Calculated properties

Compound; Symmetry; System; Method; Remark; Result
wolframite-type MgWO₄; P2/c; Mn-on-Mg substitution, substituted fraction x = 1/4; r2SCAN+rVV10; doubtful: differences from other cells or methods may come from unequal k-meshes, smearings or other settings; max. atomic spin moment ms 4.233 Bohr magnetons
Na2CdSiSe4; I-42m; -; LDA; -; E_form -0.76 eV atom⁻¹
monoclinic Ga₄B₃As₇; Cm; -; HSE06; -; "theoretical largest energy gap near the Fermi level 0.947 eV; theoretical energy of the lowest unoccupied state relative to the highest occupied state 0.947 eV"
monoclinic Pb₄SnSe₂Te₃; C2/m; -; SevenNet-l3i5 (machine-learned potential); -; E_form -0.44 eV atom⁻¹